DFT results

Q: What does RPBE//r2SCAN+rVV10 give for the reaction NH2(surface) + 1/2 F2(g) → F(surface) + 1/2 N2(g) + H2(g) on β-Si3N4(0001) with 6.0 NH2 and 6.0 NH per nm², after replacing 6.0 NH2 per nm² by F (cell area 1.50 nm²) (remark: not checked against measurements)?
A: The mean differential reaction energy over the range from zero to this coverage is -2.98 eV.